First-principles data

Task: estimate the r2SCAN meta-GGA result for H-LaBO₃ (P2₁/m).
Answer: absolute value of eQV_zz/h at the boron nucleus 2.62 MHz and maximum boron nuclear quadrupole resonance (NQR) frequency 1.31 MHz

Q: What does r2SCAN meta-GGA give for Nb2MoRh (P4/mmm)?
A: The mean atoms-in-molecules (AIM) basin volume for Nb is 14.2 Å³, the mean atoms-in-molecules (AIM) basin volume for Mo is 17.7 Å³ and the mean atoms-in-molecules (AIM) basin volume for Rh is 19.1 Å³.

Q: What does r2SCAN+rVV10 give for monoclinic C₉H₄Cl₆O₄ (P2₁)?
A: The elastic stiffness C11 is 23.4 GPa, the elastic stiffness C12 is 6.2 GPa, the elastic stiffness C13 is 9.8 GPa, the elastic stiffness C22 is 16.0 GPa, the elastic stiffness C23 is 10.0 GPa and the elastic stiffness C33 is 19.3 GPa.

Task: estimate the r2SCAN + SOC result for C14H20FNOS (P21).
Answer: valence-band spin-splitting energy 0.00 meV and magnitude of the conduction-band spin splitting 0.00 meV

Q: What does HSE06 hybrid DFT give for orthorhombic Rb₂MnBr₂Cl₂ (Immm)?
A: The theoretical energy gap is 4.6 eV.

Q: What does r2SCAN meta-GGA give for rhombohedral Mg₉Sn₅ (R-3)?
A: The formation energy per atom is -0.2 eV/atom.

Q: What does r2SCAN+rVV10 give for monoclinic ordered Ca₃Sb₁.₅As₀.₅ (P2₁/c)?
A: The 4p-projected electron count per As site in the occupied bands is 5.0 and the arsenic 4p band centre (filled states only, valence band top at zero) is -1.50 eV.

Q: What does r2SCAN meta-GGA give for tetragonal YPd₉Ag₂ (P4/mmm)?
A: The color coordinate L* is 80, the CIELAB a* is 4, the CIELAB b* (+ yellow, − blue) is 3 and the chroma (C*_ab) is 5.

Task: estimate the r2SCAN+rVV10 result for monoclinic YSbAs₂ (Pm) (remark: metallic, and in good metals electrons carry most of the heat).
Answer: bulk-to-shear modulus ratio 1.71, speed of sound (longitudinal) 4.29 km/s, shear wave velocity 2.46 km/s, v_m 2.74 km/s, Debye temperature θ_D 277 K and lower limit of lattice thermal conductivity 0.59 W/mK

Q: What does r2SCAN meta-GGA give for orthorhombic CaLaAu₄ (Imm2)?
A: The average volume per atom is 23 A^3/atom.

Q: What does r2SCAN shifted to the HSE06 gap + SOC give for monoclinic CsBiSiO₄ (P2₁/m)?
A: The direct-transition absorption onset at α = 1 × 10⁴ cm⁻¹ is 4.46 eV, the theoretical absorption onset energy minus bandgap is 0.03 eV, the direct-transition absorption onset at α = 10 × 10⁴ cm⁻¹ is 4.78 eV, the direct absorption coefficient at 589 nm is 0.00 per μm and the ideal PCE at 0.5 μm absorber thickness (direct transitions only) is 0.0 %.

Task: estimate the r2SCAN+rVV10 result for NaBeCl3 (P-1).
Answer: theoretical energy gap 6.3 eV

Q: What does r2SCAN+rVV10 give for rhombohedral PtSeS (R-3m)?
A: The energy separation ΔE to the next valence band is 0.18 eV.

Task: estimate the r2SCAN+rVV10 shifted to the HSE06 gap result for rhombohedral PaHSe₂ (R3m).
Answer: n(0) 2.97, clamped-ion dielectric permittivity ε(∞) 8.79, index of refraction at 589 nm 3.47, double refraction at long wavelengths 0.302, birefringence (λ = 589 nm) 0.483 and direct-transition absorption onset at α = 1 × 10⁴ cm⁻¹ 2.45 eV

Task: estimate the r2SCAN meta-GGA result for tetragonal Hf₂ZrZn (P4mm).
Answer: unscreened Drude plasma frequency ħω_p 3.99 eV, minimum unscreened plasma energy over polarizations 2.86 eV, ħω of the lowest plasmon 16.42 eV, plasmonic FOM (−Re ε/Im ε) at 633 nm 0.12, solar absorptance α_s (opaque) 42 % and T_lum (film thickness 10 nm) 23 %

Task: estimate the r2SCAN+rVV10 result for monoclinic N₂S₃O₂ (C2/c).
Answer: electron band mass 4.10 m₀